crystal	theory	remark	separation work [J/m2]
tetragonal TiAl<sub>3</sub>(101)/cubic BaS(100)	r²SCAN+rVV10	this method failed a lab check: work of separation	0.90